DFT results

MgNbRh2 [Fm-3m, cubic]
functional: r2SCAN
colour CIELAB (L*): 74
colour CIELAB (a*): -6
colour CIELAB (b*): -8
colour CIELAB (C*): 10

Ta2MoTe2S4 [P3m1, trigonal]
functional: r2SCAN+rVV10
density: 7.05 g/cm³

Ca2Ag3Al2 [C2/m, monoclinic]
functional: r2SCAN
interband ε2 (3 eV): 5.7
interband ε2 (5 eV): 4.5

Rh2Sn [Pnma, orthorhombic]
functional: r2SCAN
reflectance (450 nm): 51 %
reflectance (550 nm): 56 %
reflectance (633 nm): 62 %
reflectance (650 nm): 63 %